Computed values

compound	symmetry	system	method	remark	result
tantalum disulphide (TaS2)	No. 14	-	LDA	-	calculated band-gap energy 0.00 eV
Li4ZnP2	R-3m	-	MACE-MPA-0 (machine-learned potential)	-	formation energy from the elements -0.56 eV/atom
Ga7P4Sb3	No. 160	+1.5% equibiaxial strain in (11-20)	PBEsol	-	volume per atom 24.1 Å3/atom
Sn3Ge2SiN8	R3m	-	WC	-	calculated smallest direct gap 0.650 eV
MnCoNi2	No. 47	+0.75% equibiaxial strain in (001)	LDA	-	net magnetization 0.00 Bohr magnetons per atom
Na2MgSnCl6	No. 146	-	PET-OMat-S (machine-learned potential)	-	Voigt–Reuss–Hill shear modulus 10.78 GPa; VRH-averaged elastic modulus E 28.60 GPa; elastic stiffness constant C11 41.64 GPa; elastic stiffness constant C12 20.12 GPa; elastic stiffness constant C13 21.49 GPa; elastic stiffness constant C33 38.46 GPa
FeSi2	Fm-3m	-	PBEsol+SOC	-	electronic density of states near the Fermi level (within about 0.2 eV) 0.864 states/eV per atom
Ta2Co3NiSi4	No. 115	-	vdW-DF-cx	doubtful: it includes the strain energy of another functional's geometry	formation energy from the elements -0.50 eV/atom
BaRu2SbP	No. 107	-	HSE06	-	volume per atom 22.1 Å3/atom
dimorphite (tetraarsenic trisulfide)	-	-	HSE06+D3	-	maximum first-shell S–neighbour separation r_max 2.235 Å
LaAuZn2Si	No. 44	-	PBEsol	-	electronic density of states near the Fermi level (within about 0.2 eV) 0.354 states/eV per atom
Mg2In3MnS8	No. 166	at p = 1.5 GPa	r2SCAN	-	volume per atom 21.3 Å3/atom